Calculated properties

crystal; system; method; remark; result
Cl_i near the a-Al2O3/a-InGa3Zn2O8 interface; interface 2, 1.3 Å into a-InGa3Zn2O8, bonds to 1 Ga + 1 In + 1 Zn (q = +1) and to 1 Ga + 1 Zn (q = -1); r2SCAN meta-GGA; "one site in one model; a metastable level in HSE06; the glass itself may hold the carrier; includes a wider rearrangement of the stack; the defect moves or rebonds away from this site; the same calculation in HSE06 missed its lab check"; (0/-1) charge transition level above the VBM of amorphous InGa3Zn2O8 0.34 eV
gallium on the hafnium site near the interface of a-HfO2 on a-InGa3Zn2O8; interface 2, depth 5.8 Å into a-HfO2, 7 oxygen neighbors; TASK; "one site in one model; a metastable level in HSE06; the glass itself may hold the carrier; involves a charge at which the stack's own anions bond to each other; the same calculation in HSE06 missed its lab check"; (+1/0) charge transition level above the VBM of amorphous InGa3Zn2O8 0.69 eV